GFN1-xTB (tight binding) gives Ge1 N4 Si2 [Imma, orthorhombic] ((001) plane strained biaxially by +1.6%) a direction-averaged hole mass m_h (harmonic mean) of 1.428 m_0, an E(ε) − E(0) of 6.237 meV per atom and an avg. in-plane stress (+ = tension) of 6.418 GPa.

DFT-PBE predicts that Al3 As2 Ga1 N2 [Fmm2, orthorhombic] (shear strain of +1.5% between the [001] and [010] directions) has an electronic DOS in a window of about ±0.2 eV centered on the Fermi energy of 0.157 states/eV per atom, an E(ε) − E(0) of 0.803 meV per atom and a shear stress of 1.054 GPa.

DFT-PBEsol predicts that scandium yttrium aluminum nitride (ScYAl₂N₄) [P4̄2m, tetragonal] has a mean atomic volume of 13 Å^3/atom.

DFT (LDA) gives WSnS3Se [P3m1] an electronic DOS in a window of about ±0.2 eV centered on the Fermi energy of 0.230 states/eV per atom.

WC gives lanthanum cobalt oxide (LaCoO₃) [Imma, orthorhombic] ((010) plane strained biaxially by -4.5%) a total magnetic moment per atom of 0.2 μB per atom. Experimentally, LaCoO3 (phase not stated) has a saturation moment per atom of 0.12 μB (10 K, tensile-strained epitaxial film on LSAT(110), magnetization curve).

DFT-PBE predicts that VN [Fm-3m] (on the lattice of NbN) has an electronic DOS in a window of about ±0.2 eV centered on the Fermi energy of 1.289 states/eV per atom and a largest local magnetic moment (spin contribution) of 1.106 Bohr magnetons.

DFT-PBE predicts that La1 Na1 O1 S1 [P4/nmm, tetragonal] (remark: doubtful: the pseudopotential, basis or grid may have caused an error; without LO-TO splitting) has a highest phonon wavenumber at q = 0 (without LO–TO splitting) of 474 1/cm.

LAK gives manganese iron germanide (MnFeGe) [P6₃/mmc, hexagonal] (under biaxial strain of +1% in the (0001) plane, other dimensions fixed) an electronic DOS in a window of about ±0.2 eV centered on the Fermi energy of 0.915 states/eV per atom, a spin polarization P close to the Fermi level of -67.75 % and a largest local magnetic moment (spin contribution) of 3.400 Bohr magnetons.

GFN1-xTB (tight binding) gives As1 Ga4 P2 Sb1 [Cm, monoclinic] a shear modulus (VRH average) of 31.21 GPa, a VRH Young's modulus of 80.23 GPa, a Poisson's ratio ν_H in the Hill approximation of 0.285, a calculated Vickers hardness (empirical relation) of 4.713 GPa, a longitudinal sound speed in the polycrystalline material of 4.756 km/s and a speed of sound (shear waves, polycrystal) of 2.608 km/s.

PET-MAD-S 1.6+D3(BJ) (machine-learned potential) predicts that As2 Se3 Y4 [P6̄m2, hexagonal] has a mean atomic volume of 28 Å^3/atom.

PBE+U gives MnAl₂O₄ spinel a largest local magnetic moment (spin contribution) of 4.570 Bohr magnetons. Experiment gives MnAl2O4 (Fd-3m) an ordered moment of 3.3 μB (spinel, for Mn, neutron diffraction).

DFT-PBE gives the Ni-Nb-Mo compound NiNbMo₂ [Fm3̄m, cubic] a density of 9.379 g/cm³, an average distance from each atom to its closest neighbor of 2.703 Å, a unit-cell edge length a of 6.243 Å and a mean bond length between the Ni site and its 8 nearest neighbours of 2.703 Å.

PBE+D3(BJ) predicts that Bi3SbTe6 [R3m] has a mean atomic volume of 33 Å^3/atom.

DFT-r2SCAN gives a free-standing 2D crystal of ordered MoS₁.₅Se₀.₅ (ε_xx = +1.5%, other strain components zero, x ∥ shortest lattice vector) (remark: doubtful) a conduction band minimum below the vacuum level of 4.2 eV.

revPBE predicts that MgScPtSi [P63mc] (-3% uniaxial strain along [1-100]) has a calculated band gap of 0.0 eV.

PET-OMat-S (machine-learned potential) gives a free-standing 2D crystal of gallium sulfide (GaS) (in-plane ε_xx = ε_yy = +4.8%) a lowest q = 0 optical phonon frequency ν_opt (minus sign if imaginary) of 66.10 1/cm.